Computed values

At the vdW-DF level, a (010)-oriented surface of monoclinic FeAsO4 (P2_1/c) (12.2 Å film) (remark: not the ground state; doubtful: it includes the strain energy of another functional's geometry) shows a surface energy of 0.76 J/m2.
At the GAM level, a (010)-oriented surface of Pb6Se5Te (C2/m) (19.6 Å film) (remark: doubtful: it includes the strain energy of another functional's geometry) shows a surface energy of 0.24 J/m2.